First-principles data

Calculations on a neutral Ti-on-Mo antisite (site 2 of 3) in Hf2TiMo3N6 in P1 (36-atom cell, from the pure elements) with SOGGA11 (remark: doubtful: it includes the strain energy of another functional's geometry) yield a defect formation energy of -1.89 eV. Calculations on a neutral Cᵢ center in Co₂Cu₃Zr₃ in No. 157 (24-atom cell, from the pure elements) with HSE06 (remark: doubtful: it includes the strain energy of another functional's geometry) yield a defect formation energy of 0.44 eV. Calculations on a neutral V_Si center in Ba₂Ir₂SiSn in No. 99 (24-atom cell, from the pure elements) with HSE06 (remark: doubtful: it includes the strain energy of another functional's geometry) yield a defect formation energy of 3.97 eV. Calculations on a neutral Ir vacancy in K2IrBr6 in Fm-3m (36-atom cell, from the pure elements) with r2SCAN yield a defect formation energy of 5.12 eV. With HSE06, we obtain for a neutral O vacancy (site 3 of 5) in SrPb3Ti4O12 in Amm2 (40-atom cell, from the pure elements) (remark: doubtful: it relaxed to a cell whose proportions differ from the given one's by over 8%) a defect formation energy of 5.30 eV. With r2SCAN, we obtain for a neutral Si_Ni center in CoNi₂Si₄Ti₂ in No. 164 (36-atom cell, from the pure elements) a defect formation energy of 1.91 eV. Calculations on a neutral La vacancy in LaRuSn in C2/m (36-atom cell, from the pure elements) with HSE06 (remark: doubtful: it includes the strain energy of another functional's geometry) yield a defect formation energy of 4.83 eV. With r2SCAN, we obtain for a neutral Al_Sc center (site 2 of 4) in AlN₆Sc₄Y in No. 6 (24-atom cell, from the pure elements) a defect formation energy of 2.18 eV.